Pb₃Zn₂Se₂Te₃ (#160) by r²SCAN -> computed electronic band gap 0.4 eV